First-principles data

Formula	Space group	Case	Method	Result
HgO$_{6}$SbTe	P312	-	r2SCAN+rVV10	formation energy per atom -1.05 eV per atom
P$_{2}$SSi$_{2}$	Cmc2$_{1}$	-	r2SCAN+rVV10	bulk modulus B 49 GPa
MgRuAlB$_{6}$ (magnesium ruthenium aluminum boride)	Pbam	-	r2SCAN	magnetization M 0.00 μ_B/atom
BiNaSeTe	R3m	temperature: 900, bands: hse06, carriers: holes, doping: 19	r2SCAN's bands fitted to HSE06's (with spin-orbit coupling)	E$_{g}$ used (HSE06+SOC) 0.91 eV
Ir$_{4}$Li$_{3}$Mo$_{2}$Os$_{2}$Ta	Immm	-	r2SCAN+rVV10	formation energy per atom -0.24 eV per atom
CdMg$_{2}$Sb$_{6}$Sr$_{3}$Zn$_{3}$	P2/m	(010)-oriented surface	r2SCAN	specific surface energy 0.52 J m⁻²
CsNiO$_{2}$ (cesium nickel oxide)	Cmce	-	r2SCAN+U	formation energy per atom -1.19 eV per atom
Na$_{2}$O$_{3}$Se	P2$_{1}$/c	-	r2SCAN+rVV10	bulk modulus B 41 GPa